First-principles data

TiTaSiGe in Pmmm, +2% biaxial strain in the (001) plane by LDA => DOS within ~0.2 eV of E$_{F}$ 0.493 states/eV per atom
tetragonal O6 Pb2 Ta1 Ti1 in P4/mmm by GGA-PBE => volume per atom 13 A^3/atom
tetragonal Ba1 O6 Sr1 Zr2 in P4/mmm by PET-MAD-S 1.6 (machine-learned potential) => volume per atom 15 A^3/atom
fcc platinum by GFN1-xTB (tight binding) => elastic constant C$_{11}$ 198.8 GPa, elastic constant C$_{12}$ 189.2 GPa, elastic constant C$_{44}$ -15.51 GPa; vs measured: C11 = 347 GPa (cubic, single crystal, 298 K), C12 = 250.7 GPa (cubic, single crystal), C44 = 76 GPa (fcc)
rhombohedral Cd1 Se2 Zn1 in R$\bar{3}$m by PET-OMAD-S (machine-learned potential) => formation energy per atom -0.4 eV per atom
hexagonal Ba2 Li1 Na1 P2 in P$\bar{6}$2m by GGA-PBE => formation energy per atom -0.8 eV per atom
trigonal Mg2 S3 Se3 Zn4 in P3m1 by PET-MAD-S 1.6 (machine-learned potential) => softest optical mode frequency at q = 0 (negative if unstable) 33.33 cm-1
tetragonal As2 Bi3 Ga1 In4 in I$\bar{4}$m2, lattice fixed to that of In$_{4}$GaAs$_{2}$Sb$_{3}$ by GGA-PBE (remark: doubtful: differences from other cells or methods may come from unequal k-meshes, smearings or other settings; without LO-TO splitting) => highest optical phonon frequency at Γ 206 cm-1